Simulation summary

reactant complex of the gas-phase reaction Mo(MeCp)(CO)2(NO) + SiH(OSiH3)3 → MoH(CO)2(NO) + Si(OSiH3)3(cyclo[C(CH3)CHCHCHCH]), singlet; second reactant: a molecular model of a hydride; surface modeled: silica | ωB97X-D3(BJ) | relative entropy at 298 K and 1 bar (vs. separated reactants): -188.7 J/(mol K) | net charge of the first reactant fragment from Hirshfeld population analysis: 0.09 e
(110)-oriented germanium in which every top surface atom carries one F atom, etch step (*Ge)(*GeF)GeF2 + H2O(g) → (*Ge)GeF2(OH) + *GeHF (H2O breaking the Ge-Ge chain bond; once the site has reacted with 1 F2), 1.36 nm² slab model | r2SCAN+rVV10 (remark: its k-points omit Γ, so the gap may be too wide) | vacuum-referenced highest occupied eigenvalue of the slab prior to the step: -7.65 eV | slab LUMO energy vs. vacuum before the reaction step: -5.65 eV
(Ba, Nb)-codoped t-ZrO$_{2}$ (P42/nmc) with dopants on 3.12% and 6.25% of cation sites, respectively, fully relaxed, single Zr$_{29}$Nb$_{2}$BaO$_{64}$ SQS | r2SCAN+rVV10 | mean Zr charge state from Bader partitioning, positive for electron loss: 2.69 e
a-Ga-Zn-O (cation ratio Ga:Zn = 5:1), O atom (bonded to 2 Ga and 1 Zn; to 3 Ga without the defect; 3.12 Å from the defect) at an O vacancy (charge +2; the missing O was bonded to 2 Ga and 1 Zn; nearest metals Zn at 2.2 Å, Ga at 2.4 Å, Ga at 2.9 Å, Zn at 3.3 Å and Ga at 3.3 Å) | r2SCAN (remark: such values missed their lab check; a learned potential made the glass; includes a lasting rearrangement of the glass) | ¹⁷O quadrupole coupling C_Q (eQV_zz/h): 5.96 MHz | electric field gradient asymmetry parameter: 0.24
gaseous RhI(CO)2, name: dicarbonyliodorhodium | binary-encounter-Bethe (BEB) theory on G0W0 levels//ωB97X-D3(BJ) (remark: not checked against measurements) | peak value of the total electron ionisation cross-section Q$_{ion}$: 17.2 Å² | E(σ$_{max}$) for electron-impact ionization: 74 eV
reaction Rh(cod)(Cp)* → Rh(Cp)* + cod* on Rh(111) precovered with 5.1 H per nm², 1.57 nm² cell, cod: 1,5-cyclooctadiene | r2SCAN+rVV10//rev-vdW-DF2 (remark: the same calculation in rev-vdW-DF2 missed its lab check on clean surfaces' barriers; DFT didn't follow the whole path; the slab's lower magnetic state isn't used; the clean surface's value is doubtful) | change in apparent activation energy relative to the clean surface, both measured from the gas phase: -0.05 eV
Os in P6$_{3}$/mmc, Na diffusion via vacancies, substituting for Os, as a complex with a vacant Os site | optB86b-vdW on r2SCAN geometries (remark: not checked against measurements) | migration energy in the (001) plane: 2.93 eV | E$_{m}$ (3D), upper bound: 3.04 eV | highest transition-state energy among the impurity hops, referenced to the ground-state impurity–vacancy complex: 0.70 eV | binding energy of the solute–vacancy pair (positive values mean binding): 0.44 eV
a Si dangling bond (backed by two Si and one O) near the interface of HfO2/SiO2 on Si(001), 0.6 Å into the Si from interface 1, the upper (001) face of Si against SiO2, total charge +1, reaction: Si-H → bare Si + H in a nearby bond | HISS (remark: one path at one site in one model; the products have a lower arrangement; the same calculation in HSE06 missed its lab check) | reverse barrier: 0.68 eV